First-principles data

| Compound | Method | Result |
|---|---|---|
| MgF2(100) covered by ThNi2(10-11) | r2SCAN+rVV10 | shortest interatomic distance across the interface 2.50 Å; interface dipole -0.54 eV |
| BaHfN2(001) covered by PdCu3(100) | r2SCAN+rVV10 | shortest interatomic distance across the interface 1.94 Å; interface dipole 3.38 eV |
| Cu2CdGeSe4(103) covered by Sn(101) | r2SCAN+rVV10 | shortest interatomic distance across the interface 2.64 Å; interface dipole -0.85 eV |
| Ca4Sb2O(001) covered by InTe(100) | r2SCAN+rVV10 | shortest interatomic distance across the interface 2.95 Å; interface dipole 0.84 eV |
| Cmcm Fe3Al2Si4(001) on R-3m Tl2O(0001) | r2SCAN+rVV10 | shortest interatomic distance across the interface 2.55 Å; interface dipole 0.05 eV |
| R-3m LiPb(11-20) on C2/m MgMoO4(010) | r2SCAN+rVV10 | shortest interatomic distance across the interface 1.90 Å; interface dipole 0.24 eV |
| SrGa4O7(100) covered by Hf(0001) | r2SCAN+rVV10 | shortest interatomic distance across the interface 2.08 Å; interface dipole -0.10 eV |
| LaCrO3(100) covered by Fe(110) | r2SCAN+rVV10 | shortest interatomic distance across the interface 1.90 Å; interface dipole 1.59 eV |
| R-3m Pt3Te4(0001) on Cmce Ba2PdF6(111) | r2SCAN+rVV10 | shortest interatomic distance across the interface 2.97 Å; interface dipole 0.28 eV |
| SrS2(100) covered by Ti2AlC(0001) | r2SCAN+rVV10 | shortest interatomic distance across the interface 2.27 Å; interface dipole 0.27 eV |
| In2O3(100) covered by In(110) | r2SCAN+rVV10 | shortest interatomic distance across the interface 2.11 Å |
| Pm-3n Nb3Sn(100) on Cmcm La3TaO7(100) | r2SCAN+rVV10 | shortest interatomic distance across the interface 2.01 Å |